Simulation summary

PBEsol + harmonic transition-state theory on rescaled r²SCAN geometries and vibrations predicts that interstitial Cl (Clᵢ) diffusion in Ni₂Si (Pnma) (in the fastest direction, along [010], under 1 bar each of HCl and H2, as if the solution stayed dilute and no compound formed) (remark: not checked against measurements; the small cell strains the interstitial, raising its energy; the small cell strains the saddle, raising its energy; an unconverged hop may be higher) has a log₁₀[Φ/(atoms m⁻¹ s⁻¹)] at 100 °C of -80.8, a log₁₀[Φ/(atoms m⁻¹ s⁻¹)] at 400 °C of -37.2 and a log₁₀[Φ/(atoms m⁻¹ s⁻¹)] at 800 °C of -16.9.

PBEsol + harmonic transition-state theory on rescaled r²SCAN geometries and vibrations gives C migration by the interstitial mechanism in NbSi2 (P6222) (in the fastest direction, within the (001) plane, under 1 bar each of CH4 and H2, as if the solution stayed dilute and no compound formed) (remark: not checked against measurements) a log₁₀[Φ/(atoms m⁻¹ s⁻¹)] at 100 °C of -34.9, a log₁₀[Φ/(atoms m⁻¹ s⁻¹)] at 400 °C of -7.1 and a log₁₀[Φ/(atoms m⁻¹ s⁻¹)] at 800 °C of 6.1.

PBEsol + harmonic transition-state theory on rescaled r²SCAN geometries and vibrations predicts that O migration by the interstitial mechanism in WC (P-6m2) (in the fastest direction, nearly isotropic, under 1 bar each of H2O and H2, as if the solution stayed dilute and no compound formed) (remark: not checked against measurements; a lower path may have been missed) has a log₁₀[Φ/(atoms m⁻¹ s⁻¹)] at 100 °C of -78.6, a log₁₀[Φ/(atoms m⁻¹ s⁻¹)] at 400 °C of -34.3 and a log₁₀[Φ/(atoms m⁻¹ s⁻¹)] at 800 °C of -13.7.

RPBE + harmonic transition-state theory on rescaled r²SCAN geometries and vibrations gives interstitial He (Heᵢ) diffusion in Ru₂Al₃ (I4/mmm) (in the fastest direction, within the (001) plane, under 1 bar of He, as if the solution stayed dilute and no compound formed) (remark: not checked against measurements; reaching this path from the most stable site may cost more) a log₁₀[Φ/(atoms m⁻¹ s⁻¹)] at 100 °C of -47.6, a log₁₀[Φ/(atoms m⁻¹ s⁻¹)] at 400 °C of -19.2 and a log₁₀[Φ/(atoms m⁻¹ s⁻¹)] at 800 °C of -6.0.